Calculated properties

At the DFT (PBEsol) level, Pb2Cd2STe3 (C2/m) shows a ΔHf of -0.32 eV per atom.

At the hybrid DFT (HSE06) level, Pt₁₀PbGe (Pmmm) shows an electronic DOS in a window of about ±0.4 eV centered on the Fermi energy of 0.565 states/eV per atom.

At the DFT (PBEsol) level, V₅PtC₂ (Immm) (remark: without LO-TO splitting) shows a maximum zone-center phonon frequency (no LO-TO splitting) of 657 cm-1.

According to DFT (PBEsol), Ba₃MgTa₂Se₉ (P-3m1) has a ΔHf of -1.25 eV per atom.

At the PET-OMat-S (machine-learned potential) level, Ag3Ni (P4/mmm) (remark: without LO-TO splitting) shows a maximum zone-center phonon frequency (no LO-TO splitting) of 204 cm-1.

At the DFT (PBEsol) level, Na₂ZrSeO₆ (R-3) (biaxial ε∥ = -2%, (0001) plane) shows a volume per atom of 10.8 Å³/atom.

At the HSE06+D3 level, C₉H₈BrNO₂ (P-1) (under an applied pressure of 2 GPa) (remark: doubtful) shows an electron band mass of 4.42 mₑ.

According to DFT (PBEsol), Ba₃Sn₂O₇ (Cmmm) (biaxial ε∥ = -2.4%, (100) plane) has a volume per atom of 15.0 Å³/atom.

According to DFT (PBEsol), K₂CdGeSe₃S (Cmm2) has an electron band mass of 0.45 mₑ.

At the r2SCAN+D3(BJ) level, C₃H₆N₁₀Se₃ (P1) (under an applied pressure of 2 GPa) shows a calculated Eg^dir of 0.506 eV.

At the DFT (PBEsol) level, Ba2TiRuO6 (P4/mmm) (P4/mmm order with 33% unlike pairs) shows a calculated energy band gap of 0.00 eV.

According to PET-MAD-S 1.6+D3(BJ) (machine-learned potential), LaAg₂O₄ (I4₁/a) (biaxial ε∥ = +0.75%, (001) plane) has an E_strain of 0.729 meV atom⁻¹ and an average in-plane stress (σxx + σyy)/2 (tensile > 0) of 1.162 GPa.